Compound; Symmetry; Method; Result
V2Ga; #139; PBEsol; resistivity at 300 K 28.1 μΩ cm
CdMn2TiO6; #146; HSE06; largest spin moment on one atom 4.338 μB